Calculated properties

Task: estimate the HSE06 result for α-RbN3 [I4/mcm].
Answer: computed Eg 5.54 eV

Task: estimate the vdW-DF result for MoRe₂S₄SeTe [Cm, no. 8] (remark: doubtful: it includes the strain energy of another functional's geometry).
Answer: enthalpy of mixing ΔH_mix from the Cm end members Mo₃S₄SeTe and Re₃S₄SeTe -25.78 meV/atom

Q: What does PBEsol give for LaGe₂NbO₈ [I-4m2, no. 119]?
A: The wavenumber of the lowest-lying optical phonon at the Brillouin zone centre (negative if imaginary) is 47.60 cm^-1, the orientationally averaged electronic relative permittivity εr,∞ is 4.935, the directionally averaged lattice thermal conductivity κL at 300 K is 2.832 W/mK, the lattice thermal conductivity perpendicular to the c axis at 300 K is 2.716 W/mK, the κL,c(300 K) is 3.064 W/mK and the average lattice thermal conductivity of the isotopically pure crystal at 300 K is 2.836 W/mK.

Task: estimate the r2SCAN result for CuZr₂Hf [P4/mmm, no. 123].
Answer: a-axis lattice constant 3.167 angstrom, c lattice constant 7.968 angstrom, calculated density 8.818 g/cm^3, mean distance to the closest neighbouring atom 2.929 angstrom and average distance from Zr to its 13 nearest neighbors 3.095 angstrom

Task: estimate the PBEsol result for BiSrS₂Cl [C2/m, no. 12].
Answer: me* 0.35 mₑ

Task: estimate the r2SCAN result for SrNiSi2 [R-3m].
Answer: average volume per atom 18.9 Å^3/atom

Q: What does PET-OMat-S+D3(BJ) (machine-learned potential) give for BiSbSTe2 [P2/m]?
A: The average volume per atom is 29.9 Å^3/atom.

Q: What does HSE06 give for AlGa₅N₆ [Cmmm, no. 65]?
A: The E_f is -0.28 eV per atom.

Q: What does HSE06 give for Ta3Mn3Ir3AlTl2 [Imm2]?
A: The computed Eg is 0.97 eV.

Q: What does mBEEF give for BaBTe3 [P1]?
A: The me* is 0.88 mₑ.

Task: estimate the HISS result for Ta2WB6 [R-3m].
Answer: N(E) within ~0.2 eV of EF 0.280 states/eV per atom

Q: What does MACE-MPA-0 (machine-learned potential) give for BaSrCuSb2 [Cmc21]?
A: The Voigt–Reuss–Hill shear modulus is 12.95 GPa, the aggregate Young's modulus Y (VRH) is 31.92 GPa, the Poisson's ratio (Voigt–Reuss–Hill average) is 0.232, the longitudinal acoustic velocity (polycrystalline average) is 2.683 km s⁻¹, the polycrystalline transverse sound velocity is 1.585 km s⁻¹ and the θD from elastic constants is 160.9 K.

Q: What does PBEsol give for CaPbWO6 [P312]?
A: The orientationally averaged electronic relative permittivity εr,∞ is 5.546, the mean long-wavelength refractive index is 2.355 and the optical anisotropy Δn (ne − no) is -0.643.

Task: estimate the LDA result for NiGe (nickel germanide) [P4/nmm, no. 129].
Answer: N(E) within ~0.2 eV of EF 0.320 states/eV per atom and average vF 5.910 10⁵ m/s

Task: estimate the HSE06 result for SnSiGe₂ [P3m1, no. 156] ((0001) plane strained biaxially by +1%).
Answer: N(E) within ~0.2 eV of EF 0.016 states/eV per atom

Q: What does r2SCAN give for Au₂Cs₃Br [Immm, no. 71]?
A: The hole effective mass (harmonic mean over directions) is 1.037 mₑ.